With r2SCAN on HSE06 geometries, we obtain for Ge_Si in low quartz (silicon(IV) oxide) (charge -1, spin 1/2, about C1 symmetry, nucleus: O with 1 Si at 1.59 Å and 1 Ge at 1.88 Å, 1.88 Å from the atom with the most spin, mean of 2 alike) (remark: a lower, rearranged state exists; the sign means little, as η is near 1) a ¹⁷O nuclear quadrupole coupling e²Qq/h of -3.72 MHz.